Simulation summary

## baddeleyite (zirconium oxide), nearest-neighbor N_O–F_O pair, charge +1, spin 1/2, on the O site with 3 Zr at a mean 2.09 Å and the O site with 3 Zr at a mean 2.09 Å, about C1 symmetry, nucleus: Zr with 6 O at 2.06 to 2.30 Å and 1 N at 2.15 Å, 2.15 Å from the atom with the most spin
r2SCAN on HSE06 geometries results
remark: this charge is never the stable one; the isotropic part lacks core polarization; in a test radical the isotropic part was over 25% off the all-electron value
axial ⁹¹Zr hyperfine coupling b (A∥ = a + 2b): -1.70 MHz